Simulation summary

Calculations on rhombohedral Li₂Pt₂In intermetallic (space group No. 166) with RPBE (remark: +0.00 eV on another face) yield an energy of oxygen adsorption with the revised Perdew–Burke–Ernzerhof (RPBE) functional of 0.51 eV.